1. AlEt3 adsorbed on amorphous SiO2 with 4.1 Si-CH3 per nm², coverage 0.69 per nm², reacted: split into AlC4H10 (on O) and C2H5 (on Si), 1 Al-C bond opened: rev-vdW-DF2//r²SCAN+rVV10 (remark: not checked against measurements; one small patch, and a learned potential made the glass; counts from the monomer, though the vapour can be largely dimers; other products may be lower) reaction energy for chemisorption from the gas, with reaction at the surface (negative = exothermic) -1.73 eV
2. SnCl4 on Si(100)-(2×1) bearing an OH–H pair on every dimer in the same-side (non-alternating) arrangement along the row, coverage 0.85 per nm², reacted: split into SnCl3 (on Si) and Cl (on Si), 1 Sn-Cl bond opened: HSE06-D3//r²SCAN+rVV10 (remark: not checked against measurements; other products may be lower) reaction energy for chemisorption from the gas, with reaction at the surface (negative = exothermic) -1.68 eV